First-principles data

formula & space group & system & method & remark & result & measured \\
\hline
ordered Hg0.5Zn0.5Se0.75Te0.25 & P-4m2 & - & HISS & - & calculated widest DOS gap near the Fermi level EF 0.934 eV; calculated HOMO-LUMO energy gap ΔEHL 0.934 eV & - \\
KCu3Se2 & C2/m & - & HISS & - & calculated widest DOS gap near the Fermi level EF 1.413 eV; calculated HOMO-LUMO energy gap ΔEHL 1.413 eV & - \\
LiFeSiO4 & Pc & - & HISS & - & calculated widest DOS gap near the Fermi level EF 5.278 eV; calculated HOMO-LUMO energy gap ΔEHL 5.278 eV; maximum atom-resolved spin moment 4.079 μ_B & - \\
KRhO2 & R-3m & - & LAK & - & calculated widest DOS gap near the Fermi level EF 1.980 eV; calculated HOMO-LUMO energy gap ΔEHL 1.980 eV & - \\
ordered ZnS0.5Se0.25Te0.25 & Pmm2 & neutral Se vacancy defect, 32-atom cell & hybrid DFT (HSE06) & - & calculated widest DOS gap near the Fermi level EF 2.135 eV; calculated HOMO-LUMO energy gap ΔEHL 2.135 eV & - \\
BaYAgTe3 & Cmcm & As atom occupying a Te lattice site (3-fold site), 1 in 18 & DFT (PBEsol) & - & calculated widest DOS gap near the Fermi level EF 0.557 eV; calculated HOMO-LUMO energy gap ΔEHL 0.000 eV & - \\
ordered In0.75Ga0.25P0.5As0.5 & R3m & N atom occupying a P lattice site (site 4 of 4), 1 in 12 & B3LYP & doubtful: the k-mesh, or the interpolation on it, may be too coarse & calculated widest DOS gap near the Fermi level EF 0.468 eV; calculated HOMO-LUMO energy gap ΔEHL 0.468 eV & - \\
SnPSe3 & P21/c & Si substituting for Sn, 1 in 8 & DFT (r2SCAN) & - & calculated widest DOS gap near the Fermi level EF 1.830 eV; calculated HOMO-LUMO energy gap ΔEHL 1.830 eV & undoped SnPSe3 (P21/c): band gap = 1.73 eV (single crystal) \\
zinc-blende ZnPo & - & neutral Zn vacancy defect, 32-atom cell & hybrid DFT (HSE06) & - & calculated widest DOS gap near the Fermi level EF 0.665 eV; calculated HOMO-LUMO energy gap ΔEHL 0.000 eV & - \\
ferroelectric orthorhombic hafnium oxide & - & H atom occupying an O lattice site (4-fold site), 6.25% H & HISS & - & calculated widest DOS gap near the Fermi level EF 4.558 eV; calculated HOMO-LUMO energy gap ΔEHL 1.322 eV; total spin moment per cell 1 μ_B; maximum atom-resolved spin moment 0.087 μ_B & undoped HfO2 (phase not stated): band gap = 5.55 eV \\
Ba2LaRuO6 & R-3 & Ge substituting for Ru, 1 in 4 & hybrid DFT (HSE06) & not the ground state & calculated widest DOS gap near the Fermi level EF 1.694 eV; calculated HOMO-LUMO energy gap ΔEHL 0.000 eV; total spin moment per cell 8 μ_B; maximum atom-resolved spin moment 1.989 μ_B & - \\
Ba4Bi2O & P21/m & neutral O vacancy defect, 28-atom cell & DFT (r2SCAN) & - & calculated widest DOS gap near the Fermi level EF 0.305 eV; calculated HOMO-LUMO energy gap ΔEHL 0.000 eV & - \\
Ga2Se2Te & Cc & - & DFT-LDA & - & calculated widest DOS gap near the Fermi level EF 1.018 eV; calculated HOMO-LUMO energy gap ΔEHL 1.018 eV & - \\
MgCd2SSe2 & Imm2 & Sb atom occupying a Se lattice site, 1 in 10 & PBE0-1/3 & - & calculated widest DOS gap near the Fermi level EF 2.054 eV; calculated HOMO-LUMO energy gap ΔEHL 2.054 eV; total spin moment per cell 1 μ_B; maximum atom-resolved spin moment 0.331 μ_B & - \\
NaGaCl4 (sodium tetrachlorogallate) & P212121 & - & TM & - & calculated widest DOS gap near the Fermi level EF 4.653 eV; calculated HOMO-LUMO energy gap ΔEHL 4.653 eV & - \\
ordered In0.125Ga0.375Al0.5Se & P3m1 & Fe atom occupying a Ga lattice site (site 3 of 3), 1 in 9 & HSE06+D3(BJ) & doubtful & calculated widest DOS gap near the Fermi level EF 1.151 eV & - \\